DFT results

Calculations on a (100) film of Pd2Ni3 (about 7 Å thick ({211} on the underlying cubic axes), with Pt for the outermost Pd) with PBE yield a calculated band gap of 0.00 eV.